Calculated properties

monoclinic SnCaSr2Se4 (P2/m, no. 10) was studied in PBEsol, where its hole eff. mass (directional harmonic avg.) equals 0.560 m0, its Hill shear modulus equals 28.81 GPa, its Young's modulus (Voigt–Reuss–Hill average) equals 72.31 GPa, its largest normal-mode wavenumber at the simulation cell's Brillouin-zone center equals 199.7 cm-1, its Poisson's ratio νH in the Hill approximation equals 0.255 and its speed of sound (longitudinal, polycrystalline) equals 4.263 km/s.